Computed values

reaction Ru(cod)(CO)2* → Ru(cod)(CO)* + CO* on Ru(0001), cod: 1,5-cyclooctadiene / rev-vdW-DF2 (remark: this method puts whole depositions too far uphill) / reaction energy (each species adsorbed separately): -0.04 eV